{"formula": "C2H6* dissociation to 2 CH3* on Mo(111)", "xc": "harmonic transition-state theory on RPBE//rev-vdW-DF2", "remark": "the reactant is unbound in this method, so this means little", "log10 of the forward rate constant in s⁻¹ (200 °C)": -7.7, "log10 of the forward rate constant in s⁻¹ (300 °C)": -4.2, "log10 of the forward rate constant in s⁻¹ (400 °C)": -1.6}
{"formula": "surface reaction Ru(cyclo[CH2CHCHCHCHCH])_ads → Ru_ads + cyclo[CH2CHCHCHCHCH]_ads on Ru(10-11)", "xc": "harmonic transition-state theory on r2SCAN+rVV10//rev-vdW-DF2", "remark": "the same calculation in rev-vdW-DF2 missed its lab check on barriers; the barrier may be too low, as DFT didn't follow the whole path", "log10 of the forward rate constant in s⁻¹ (200 °C)": 5.9, "log10 of the forward rate constant in s⁻¹ (300 °C)": 7.2, "log10 of the forward rate constant in s⁻¹ (400 °C)": 8.0, "log10 of the backward rate constant in s⁻¹ (300 °C, per site at unit coverages)": 5.5}